Computed values

At the LDA level, a Ge-for-Sn substitution in SnSi₄C₅ (P3m1, trigonal) (1 in every 4 substituted) shows a substitution energy E_sub of -1.9 eV.

According to r2SCAN, a (112̄0)-oriented film of In₂PSb (film thickness ~8 Å, plane indexed on the ordered lattice) has an E_vac − E_F of 4.6 eV.